First-principles data

Compound; Symmetry; Case; Method; Mean density of states in a window of roughly ±0.4 eV centred on E_F [states/eV per atom]
AlMoV₄; P4/mmm, #123; Tl substituting for Al, 1 out of 4; PBEsol; 0.972